DFT results

Crystal	Symmetry	System	Method	Remark	Result	lab value
B2 ruthenium aluminide	-	-	PBE	-	density of states within about 0.4 eV of the Fermi level 0.755 states/eV per atom; Drude plasma energy (mean over directions) 7.684 eV; resistivity times mean free path, ρλ (mean over directions) 5.625 10⁻¹⁶ Ω m²	-
Sc3SnC	Pm-3m	-	vdW-DF2	-	density of states within about 0.4 eV of the Fermi level 0.524 states/eV per atom	-
tungsten	-	-	r2SCAN	-	density of states within about 0.4 eV of the Fermi level 0.434 states/eV per atom	-
Au	Fm-3m	-	r2SCAN+rVV10	-	density of states within about 0.4 eV of the Fermi level 0.288 states/eV per atom	-
B2 nickel monoaluminide	No. 221	-	PBE	-	density of states within about 0.4 eV of the Fermi level 0.441 states/eV per atom	-
palladium	-	-	PBEsol	doubtful	density of states within about 0.4 eV of the Fermi level 1.620 states/eV per atom	-
ZrNbC2	No. 123	-	LDA	-	density of states within about 0.4 eV of the Fermi level 0.305 states/eV per atom; energy of mixing from ZrC and NbC in the Fm-3m structure 2.306 meV/atom	-
RuOs3Al4	No. 229	-	PBEsol	-	density of states within about 0.4 eV of the Fermi level 0.687 states/eV per atom; shear modulus (Hill average) 123.5 GPa; Young's modulus (Hill average) 317.6 GPa; highest zone-centre vibration of the computed cell 368.3 cm⁻¹; energy of mixing from OsAl and RuAl in the Pm-3m structure 1.640 meV/atom; Poisson's ratio (Hill average) 0.286	-
CaSTe4	No. 63	-	r2SCAN	-	density of states within about 0.4 eV of the Fermi level 0.331 states/eV per atom	-
CoNiSi4	P4/mmm	-	PBEsol	-	density of states within about 0.4 eV of the Fermi level 0.212 states/eV per atom; shear modulus (Hill average) 82.95 GPa; Young's modulus (Hill average) 216.3 GPa; highest zone-centre vibration of the computed cell 433.6 cm⁻¹; energy of mixing from CoSi2 and NiSi2 in the Fm-3m structure -40.29 meV/atom; Poisson's ratio (Hill average) 0.304	-
Li3Ag	Pm-3m	-	PBEsol	-	density of states within about 0.4 eV of the Fermi level 0.389 states/eV per atom; shear modulus (Hill average) 12.46 GPa; Young's modulus (Hill average) 32.51 GPa; highest zone-centre vibration of the computed cell 397.3 cm⁻¹; Poisson's ratio (Hill average) 0.304; longitudinal speed of sound in a polycrystal 3.664 km/s	-
ZrTiN2	No. 123	1:1 superlattice	PBE+SOC	-	density of states within about 0.4 eV of the Fermi level 0.412 states/eV per atom	-
sodium	No. 12	-	PBEsol	-	density of states within about 0.4 eV of the Fermi level 0.467 states/eV per atom; shear modulus (Hill average) 3.42 GPa; Young's modulus (Hill average) 9.02 GPa; energy relative to the bcc structure -2.52 meV/atom; longitudinal speed of sound in a polycrystal 3.458 km/s	Na (Im-3m): shear modulus = 2.53 GPa; Na (bcc, Im-3m): Young's modulus = 6.8 GPa (298 K), longitudinal speed of sound = 3310 m/s
beta-tin silicon	No. 141	-	PBE	-	density of states within about 0.4 eV of the Fermi level 0.380 states/eV per atom	-
hcp Mg	P63/mmc	-	LDA (VWN)	-	density of states within about 0.4 eV of the Fermi level 0.399 states/eV per atom; Drude plasma energy (mean over directions) 7.984 eV; Drude plasma energy (in the basal plane) 7.742 eV; Drude plasma energy (along c) 8.447 eV; resistivity times mean free path, ρλ (mean over directions) 8.986 10⁻¹⁶ Ω m²; resistivity times mean free path, ρλ (in the basal plane) 9.359 10⁻¹⁶ Ω m²	-
LiAg	No. 166	-	PBE+D4	-	density of states within about 0.4 eV of the Fermi level 0.278 states/eV per atom	-
HfFeSi	No. 62	fixed HfPdSi cell	LDA	-	density of states within about 0.4 eV of the Fermi level 0.896 states/eV per atom	-
L12 TiRh3	-	-	LDA	-	density of states within about 0.4 eV of the Fermi level 0.876 states/eV per atom; shear modulus (Hill average) 150.7 GPa; Young's modulus (Hill average) 382.6 GPa; elastic constant C11 411.7 GPa; elastic constant C12 209.0 GPa; elastic constant C44 196.7 GPa	-
Ag	Fm-3m	-	PBEsol	-	density of states within about 0.4 eV of the Fermi level 0.277 states/eV per atom; shear modulus (Hill average) 35.59 GPa; Young's modulus (Hill average) 97.10 GPa; elastic constant C11 144.6 GPa; elastic constant C12 106.6 GPa; elastic constant C44 54.09 GPa	shear modulus = 30.3 GPa (fcc), Young's modulus = 80 GPa (fcc), C11 = 122.2 GPa (fcc, single crystal, 298 K, adiabatic), C12 = 93.67 GPa (single crystal, 293 K, adiabatic), C44 = 46 GPa (cubic, single crystal, 298 K)
PdRh3	No. 221	-	revPBE	-	density of states within about 0.4 eV of the Fermi level 1.664 states/eV per atom	-
bcc tantalum	-	-	PBE	-	density of states within about 0.4 eV of the Fermi level 1.304 states/eV per atom	-
ZnCu	No. 166	-	LAK	-	density of states within about 0.4 eV of the Fermi level 0.234 states/eV per atom	-
rock-salt HfN	Fm-3m	-	r2SCAN	-	density of states within about 0.4 eV of the Fermi level 0.283 states/eV per atom	-
K	Im-3m	-	WC	-	density of states within about 0.4 eV of the Fermi level 0.765 states/eV per atom	-